formula, system, functional, remark, oxygen-17 quadrupolar coupling C_Q [MHz], asymmetry parameter of the nuclear quadrupole interaction
InGaZnO4 in the amorphous phase, "O atom (bonded to 2 Ga and 1 Zn; 3.37 Å from the defect) at an O vacancy (charge +2; the missing O was bonded to 2 In and 1 Zn; nearest metals In at 2.0 Å, In at 2.1 Å, Zn at 2.8 Å, Zn at 3.5 Å and Ga at 3.6 Å)", DFT (r2SCAN), such values missed their lab check; a learned potential made the glass; includes a lasting rearrangement of the glass, 5.64, 0.60